DFT results

- In-Zn-O in the amorphous phase (In:Zn at. ratio 1:5), mean spectrum of 8 random O atoms, non-defective cell, melt-quench realization 5, spectrum broadened by 1 eV, photon energies calibrated using the experimental ZnO peak: r²SCAN with half a core hole (remark: such values missed their lab check; a learned potential made the glass) O K-edge XANES onset energy at σ = 0.25 Mb 531.71 eV, intensity-weighted mean energy of the O K-edge absorption (528–548 eV) 538.72 eV, energy of the sole O K-edge XANES peak 537.5 eV
- In-Zn-O in the amorphous phase (In:Zn at. ratio 1:1), O atom (neighbours Zn at 1.93 Å (which has 4 O), Zn at 1.95 Å (4 O), Zn at 2.17 Å (4 O), In at 2.20 Å (5 O); 2.61 Å from the defect) at an O vacancy (charge +2; the missing O was bonded to 1 In and 3 Zn; nearest metals In at 1.9 Å, Zn at 2.2 Å, Zn at 2.6 Å, Zn at 3.0 Å and Zn at 3.3 Å), 1 eV broadening, energies calibrated against the measured ZnO peak: LAK with a full core hole on r²SCAN geometries (remark: such values missed their lab check; a learned potential made the glass; includes a lasting rearrangement of the glass) O K-edge XANES onset energy at σ = 0.25 Mb 531.53 eV, intensity-weighted mean energy of the O K-edge absorption (528–548 eV) 538.44 eV, oxygen K-edge absorption peak energy (1st of 4 peaks) 534.8 eV, hν at the 2nd of 4 O K-edge absorption maxima 537.2 eV, O K-edge absorption peak energy (3rd of 4 peaks) 543.3 eV, oxygen K-edge absorption peak energy (4th of 4 peaks) 546.4 eV
- low-density a-InGaZnO4 (ρ = 5.53 g/cm³), mean spectrum of 8 random O atoms, non-defective cell, melt-quench realization 7, spectrum broadened by 1 eV, photon energies calibrated using the experimental ZnO peak: LAK with a full core hole on r²SCAN geometries (remark: such values missed their lab check; a learned potential made the glass) O K-edge XANES onset energy at σ = 0.25 Mb 531.72 eV, intensity-weighted mean energy of the O K-edge absorption (528–548 eV) 538.42 eV, energy of the sole O K-edge XANES peak 534.2 eV
- In-Ga-O in the amorphous phase (In:Ga at. ratio 1:5), O atom (neighbours Ga at 1.91 Å (which has 5 O), Ga at 1.93 Å (5 O), Ga at 1.94 Å (5 O)), non-defective cell, melt-quench realization 8, spectrum broadened by 1 eV, photon energies calibrated using the experimental ZnO peak: r²SCAN with half a core hole (remark: such values missed their lab check; a learned potential made the glass) O K-edge XANES onset energy at σ = 0.25 Mb 532.16 eV, intensity-weighted mean energy of the O K-edge absorption (528–548 eV) 539.74 eV, oxygen K-edge absorption peak energy (1st of 5 peaks) 535.1 eV, hν at the 2nd of 5 O K-edge absorption maxima 537.2 eV, O K-edge absorption peak energy (3rd of 5 peaks) 541.3 eV, oxygen K-edge absorption peak energy (4th of 5 peaks) 545.0 eV